compound & symmetry & case & theory & remark & substitution energy [eV] \\
\hline
YB$_{4}$ & P4/mbm, no. 127 & Cd$_{\mathrm{Y}}$, sublattice concentration 1/8 & LDA & doubtful: it includes the strain energy of another functional's geometry & 5.2 \\
ordered Ga$_{0.6}$Al$_{0.4}$P$_{0.6}$Sb$_{0.4}$ & R3m, no. 160 & Si$_{\mathrm{Sb}}$ (next to 4 Ga), sublattice concentration 1/8 & r²SCAN & - & 0.3 \\
RuNi$_{3}$Si$_{8}$ & Fmmm, no. 69 & Ga$_{\mathrm{Si}}$, sublattice concentration 1/16 & PBEsol & - & 0.4 \\
weberite-type MgAg$_{2}$InF$_{7}$ & - & Hg$_{\mathrm{In}}$, sublattice concentration 1/4 & PBEsol & - & 4.4 \\
IrPdNi2Si2 & P4mm & Al substituting for Si (next to 1 Ir, 4 Ni and 4 Pd), 1 in 8 & PBEsol & - & 0.6 \\
Mg$_{8}$Ag$_{2}$In & Imm2, no. 44 & Ga$_{\mathrm{In}}$, sublattice concentration 1/4 & PET-MAD-S 1.6 (machine-learned potential) & - & -0.2 \\
C11b Ti$_{2}$Pd & - & Mo$_{\mathrm{Ti}}$, sublattice concentration 1/18 & PBEsol & doubtful & 1.1 \\
B2 VRu & Pm$\bar{3}$m, no. 221 & Pb$_{\mathrm{V}}$, sublattice concentration 1/16 & HSE06 & - & 1.2 \\
TiCu$_{2}$Al$_{4}$ & R3m, no. 160 & Zr$_{\mathrm{Ti}}$, sublattice concentration 1/4 & HSE06 & - & 0.4 \\
In$_{6}$NP$_{3}$As$_{2}$ & Pm, no. 6 & Ge$_{\mathrm{In}}$ (site 2 of 6), sublattice concentration 1/12 & r²SCAN & - & 0.7 \\
Cr23C6 & Fm-3m & Sc substituting for Cr (12-fold site), 1 in 23 & MS-B86bl & - & 0.3 \\
Ti$_{2}$NbSn & P4$_{2}$/mmc, no. 131 & Hf$_{\mathrm{Nb}}$, sublattice concentration 1/8 & r²SCAN+SOC & - & 0.0 \\